When a neutral Ga vacancy (6-fold site) in alpha-Ga4GeO8 (space group C2/m) (26-atom cell) is calculated with DFT-PBE, the mean outward NN displacement Δr around the defect is 0.166 Å and the largest displacement of a host atom is 0.331 Å.
We ran DFT-PBE on the (001) face of cubic BiNaSe₂ (space group Fd3̄m, cubic) (6.0 Å thick) and found that its γ_surf is 0.17 J/m².
We ran DFT-PBE on the (010) face of monoclinic ordered Ga₀.₄Al₀.₆As₀.₆Sb₀.₄ (space group Cm, monoclinic) (6.3 Å thick) and found that its conduction band minimum below the vacuum level is 4.81 eV.
When the V_Te[0] defect in trigonal ordered ZnSe₀.₅Te₀.₅ (space group P3m1, trigonal) (36-site supercell, all Δμ = 0 relative to the elemental phases) is calculated with DFT (LDA) (remark: doubtful: it includes the strain energy of another functional's geometry), the ΔEf is 2.61 eV.
When tetragonal ordered CaZr₀.₅Ti₀.₅O₃ (space group I4/m, tetragonal) is calculated with DFT-PBEsol (remark: doubtful), the me* is 0.90 m_e.
We ran PET-OMat-S (machine-learned potential) on CsRbPdHgI6 (space group I-4m2) and found that its Γ-point frequency of the computational cell's topmost phonon branch is 189.9 cm^-1.
When trigonal CoNiPd (space group P3m1, trigonal) is calculated with PET-OMat-S (machine-learned potential), the lowest zone-center optical phonon frequency (negative if imaginary) is 92.35 cm^-1.
When Hf5CP4 (space group I4/m) is calculated with LAK, the density of electronic states g(E) within roughly 0.4 eV on either side of the Fermi level is 0.320 states/eV per atom.
When the V_C[0] defect in cubic CSi₇ (space group P4̄3m, cubic) (32-atom supercell, Si-rich conditions) is calculated with DFT (r2SCAN) (remark: doubtful: it includes the strain energy of another functional's geometry), the ΔEf is 3.71 eV.
We ran PBE0@PBE on the (100) face of tetragonal Cd₂S₂SeZn (space group I4̄m2, tetragonal) (6.1 Å thick) and found that its theoretical lowest direct band-gap energy E_dir is 3.229 eV.
When the Al_P[0] defect (site 1 of 4) in monoclinic ordered In₀.₈Al₀.₂As₀.₂P₀.₈ (space group Cm, monoclinic) (30-site supercell, all Δμ = 0 relative to the elemental phases) is calculated with DFT (r2SCAN) (remark: doubtful), the ΔEf is 3.50 eV.
We ran PBE+D3(BJ) on 3R-moly disulfide (space group R3m, rhombohedral) and found that its E_f is -1.01 eV/atom. In the lab, MoS2 (P63/mmc) shows a formation enthalpy of -276 kJ/mol, or -0.954 eV/atom.
When InAl2P2As (space group Imm2) is calculated with GLLB-SC, the theoretical lowest direct band-gap energy E_dir is 2.218 eV.
When the (010) face of orthorhombic ordered W₀.₅Mo₀.₅ (space group Cmmm, orthorhombic) (13.5 Å thick) is calculated with PW91, the electron work function is 4.71 eV.
We ran DFT (r2SCAN) on the (112̄0) face of hexagonal manganese monoantimonide (MnSb) (space group P6₃/mmc, hexagonal) (8.0 Å thick) and found that its net spin moment is 1.78 Bohr magnetons per atom.
We ran PET-OMAD-S+D3(BJ) (machine-learned potential) on monoclinic ordered Sc₀.₄In₀.₂Al₀.₂Ga₀.₂N (space group Cm, monoclinic) and found that its polycrystalline transverse sound velocity is 4.588 km/s and its Debye temperature (elastic) is 694.9 K.
When the P_Se defect (site 1 of 4) in orthorhombic NbSe₈W₃ (space group Pmm2, orthorhombic) (6.25% P-doped) is calculated with r2SCAN+rVV10, the density of electronic states g(E) within roughly 0.4 eV on either side of the Fermi level is 0.381 states/eV per atom.
When the (001) face of NaCl-type scandium monoantimonide (14.7 Å thick) is calculated with PET-OMAD-S (machine-learned potential), the γ_surf is 0.63 J/m².
We ran DFT (r2SCAN) on a neutral N vacancy in WN (space group P63/mmc) (32-atom cell, W-rich) and found that its ΔEf is 0.75 eV.
We ran DFT-PBEsol on wulfenite (PbMoO4) (space group I41/a) and found that its me* is 0.96 m_e.
We ran DFT-PBE on the V_Sr[0] defect in cubic Ir₄ScSr (space group F4̄3m, cubic) (supercell size: 24 atoms) and found that its density of electronic states g(E) within roughly 0.4 eV on either side of the Fermi level is 0.747 states/eV per atom.
We ran DFT (r2SCAN) on Cl substituting for O (site 4 of 6) in Mg3GaAlO6 (space group R3m) (1 in 24) (remark: doubtful: it includes the strain energy of another functional's geometry) and found that its energy of substitution is 7.73 eV.
When the (001) face of orthorhombic BiCdClS₂ (space group Pnma, orthorhombic) (6.3 Å thick) is calculated with DFT (LDA), the conduction band minimum below the vacuum level is 4.65 eV.
When the Nb_W defect (site 2 of 4) in monoclinic ordered WSe₀.₅Te₁.₅ (space group Pm, monoclinic) (12.5% Nb-doped) is calculated with r2SCAN+D3(BJ), the density of electronic states g(E) within roughly 0.4 eV on either side of the Fermi level is 0.277 states/eV per atom.